Compound  System  Theory  Remark  Quadrupole coupling eQVzz/h of ⁷⁵As [MHz]  Net spin on the atom (in its Voronoi cell) [electrons]
ZB gallium arsenide  Ga_As–Si_As center, charge 0, spin 1/2, about C1 symmetry, nucleus: As with 4 Ga at 2.45 to 2.47 Å, 4.01 Å from the atom with the most spin  DD-PBE0 on HSE06 geometries  sensitive to the k-mesh  -27.8  0.061